Q: What does transition-state theory on optB88-vdW//r²SCAN+rVV10 give for Mo(CO)6 adsorbed on a full inhibitor layer of CF3COOH (bound by CF3COOH → C2OF3* + O* + ½ H2; 3.4 per nm²), less one molecule per cell, on clean W(110) surface (1.48 nm² periodic slab, gas held at 10 Pa) (remark: not checked against measurements; the adsorbed precursor has a lower state, perhaps behind a barrier; with estimated vibrations)?
A: The log10(equilibrium coverage) of the molecularly adsorbed species at 250 °C, as a fraction of sites and with reactions neglected is -5.6.

Task: estimate the transition-state theory on rev-vdW-DF2//r²SCAN+rVV10 result for NH3 adsorbed on a full inhibitor layer of butanethiol (bound by BuSH → C4H9S* + ½ H2; 5.7 per nm²) on bare Ru(0001) (1.57 nm² cell, gas at 10 Pa) (remark: r2SCAN+rVV10 missed its lab check on layers' densities and losses; includes a rearrangement of the surface).
Answer: log10(equilibrium coverage) of the molecularly adsorbed species at 250 °C, as a fraction of sites and with reactions neglected -13.3

Task: estimate the transition-state theory on optB88-vdW//r²SCAN+rVV10 result for Mo(CO)6 adsorbed on a full inhibitor layer of (dimethylamino)trimethylsilane (bound by SiMe3(NMe2) + H* → SiC3H9* + C2H7N; 2.7 per nm²), less one molecule per cell, on non-crystalline Al$_{2}$O$_{3}$ with 7.2 surface OH groups per square nanometer (1.11 nm² periodic slab, gas held at 10 Pa) (remark: not checked against measurements; one patch of a glass that a learned potential made; the slab has a lower form; with estimated vibrations).
Answer: log10(equilibrium coverage) of the molecularly adsorbed species at 250 °C, as a fraction of sites and with reactions neglected -5.1

Task: estimate the transition-state theory on HSE06-D3(BJ)//r²SCAN+rVV10 result for bis(tert-butylimido)bis(dimethylamido)molybdenum adsorbed on a full inhibitor layer of acetic acid (bound by AcOH + NH2* → C2H3O2* + NH3; 4.3 per nm²) on amorphous Si$_{3}$N$_{4}$ with surface densities of 4.3 NH$_{2}$ and 4.3 NH per nm² (1.16 nm² periodic slab, gas held at 10 Pa) (remark: not checked against measurements; crowded by its periodic images; one patch of a glass that a learned potential made; the slab has a lower form; with estimated vibrations).
Answer: log10(equilibrium coverage) of the molecularly adsorbed species at 250 °C, as a fraction of sites and with reactions neglected -7.3

Q: What does transition-state theory on r²SCAN+rVV10 give for RuO4 adsorbed on a full inhibitor layer of butylphosphonic acid (bound by BuPO3H2 + OH* → PC4H10O3* + H2O; 3.4 per nm²), less one molecule per cell, on non-crystalline SiO$_{2}$ with 4.1 surface OH groups per square nanometer (1.45 nm² periodic slab, gas held at 10 Pa) (remark: not checked against measurements; one patch of a glass that a learned potential made; the slab has a lower form; with estimated vibrations)?
A: The log10(equilibrium coverage) of the molecularly adsorbed species at 250 °C, as a fraction of sites and with reactions neglected is -6.0.

Q: What does transition-state theory on HSE06-D3(BJ)//r²SCAN+rVV10 give for (cyclopentadienyl)tris(dimethylamido)hafnium adsorbed on a full inhibitor layer of (dimethylamino)trimethylsilane (bound by SiMe3(NMe2) + H* → SiC3H9* + C2H7N; 2.5 per nm²) on non-crystalline HfO$_{2}$ with 6.7 surface OH groups per square nanometer (1.19 nm² periodic slab, gas held at 10 Pa) (remark: not checked against measurements; one patch of a glass that a learned potential made; with estimated vibrations)?
A: The log10(equilibrium coverage) of the molecularly adsorbed species at 250 °C, as a fraction of sites and with reactions neglected is -6.9.

Q: What does transition-state theory on HSE06-D3(BJ)//r²SCAN+rVV10 give for SiH4 adsorbed on Si(100)-(2×1), with one H on each dimer atom (1.18 nm² cell, gas at 10 Pa) (remark: not checked against measurements)?
A: The log10(equilibrium coverage) of the molecularly adsorbed species at 250 °C, as a fraction of sites and with reactions neglected is -7.5.

Task: estimate the transition-state theory on r²SCAN+rVV10 result for tricarbonyl(cycloheptatriene)molybdenum adsorbed on a full inhibitor layer of butanal (bound by butanal → C4H7O* + ½ H2; 5.6 per nm²), less one molecule per cell, on bare TiN(100) slab (1.78 nm² periodic slab, gas held at 10 Pa) (remark: not checked against measurements; with estimated vibrations).
Answer: log10(equilibrium coverage) of the molecularly adsorbed species at 250 °C, as a fraction of sites and with reactions neglected -8.5

Q: What does transition-state theory on optB88-vdW//r²SCAN+rVV10 give for tricarbonyl(trimethylenemethane)ruthenium adsorbed on a full inhibitor layer of iodoethane (bound by EtI → C2H5* + I*; 2.7 per nm²) on clean Cu(111) surface (1.48 nm² periodic slab, gas held at 10 Pa) (remark: not checked against measurements; with estimated vibrations)?
A: The log10(equilibrium coverage) of the molecularly adsorbed species at 250 °C, as a fraction of sites and with reactions neglected is -9.3.

Q: What does transition-state theory on r²SCAN+rVV10 give for bis(tert-butylimido)bis(dimethylamido)molybdenum adsorbed on a full inhibitor layer of bis(dimethylamino)dimethylsilane (bound by SiMe2(NMe2)2 → SiC6H17N2* + ½ H2; 2.0 per nm²), less one molecule per cell, on clean Mo(110) surface (1.54 nm² periodic slab, gas held at 10 Pa) (remark: not checked against measurements; the inhibitors move aside, over an unknown barrier; with estimated vibrations)?
A: The log10(equilibrium coverage) of the molecularly adsorbed species at 250 °C, as a fraction of sites and with reactions neglected is -3.8.

Q: What does transition-state theory on r²SCAN+rVV10 give for HfCl4 adsorbed on a full inhibitor layer of aniline (bound by aniline + OH* → C6H6N* + H2O; 2.3 per nm²) on hydroxylated ZrO$_{2}$($\bar{1}$11) in the monoclinic phase, with 4.5 bridging OH/nm² (1.33 nm² periodic slab, gas held at 10 Pa) (remark: not checked against measurements; with estimated vibrations)?
A: The log10(equilibrium coverage) of the molecularly adsorbed species at 250 °C, as a fraction of sites and with reactions neglected is 0.0.

Q: What does transition-state theory on optB88-vdW//r²SCAN+rVV10 give for tricarbonyl(trimethylenemethane)ruthenium adsorbed on a full inhibitor layer of (dimethylamino)trimethylsilane (bound by SiMe3(NMe2) + H* → SiC3H9* + C2H7N; 3.4 per nm²), less one molecule per cell, on non-crystalline TiO$_{2}$ with 4.1 surface OH groups per square nanometer (1.46 nm² periodic slab, gas held at 10 Pa) (remark: not checked against measurements; one patch of a glass that a learned potential made; with estimated vibrations)?
A: The log10(equilibrium coverage) of the molecularly adsorbed species at 250 °C, as a fraction of sites and with reactions neglected is -7.1.